Computed values

crystal & case & method & remark & activation energy for molecular desorption from the Arrhenius equation at 250 °C [eV] & log10(k_des/s⁻¹) for molecular desorption at 150 °C & log10(k_des/s⁻¹) for molecular desorption at 250 °C & log10(k_des/s⁻¹) for molecular desorption at 350 °C \\
\hline
amorphous SiO2 with 4.1×10¹⁴ OH/cm² & methoxo(methyl)bis(methylcyclopentadienyl)hafnium adsorbed on a full inhibitor layer of acetic acid (bound by AcOH + OH* → C2H3O2* + H2O; 3.4 per nm²), 1.45 nm² cell & transition-state theory on ωB97M-V//r2SCAN+rVV10 & not checked against measurements; one patch of a glass that a learned potential made; the slab has a lower form; with estimated vibrations & 0.86 & 8.4 & 10.4 & 11.7 \\